DFT results

HSE06 hybrid DFT gives gallium incorporated on the silicon sublattice in 4H-SiC (4H polytype, charge 0, spin 1/2, on the hexagonal site of Si, about C1 symmetry, nucleus: C with 3 Si at 1.85 to 1.87 Å and 1 Ga at 2.06 Å, with the most spin) a smallest-magnitude principal value of the ¹³C hyperfine tensor of -3.44 MHz, an intermediate-magnitude principal value of the ¹³C hyperfine tensor of -3.55 MHz, a ¹³C hyperfine tensor eigenvalue with the largest absolute value of 61.0 MHz and a part of the ¹³C hyperfine constant a_iso due to core-electron spin polarization of -25.0 MHz.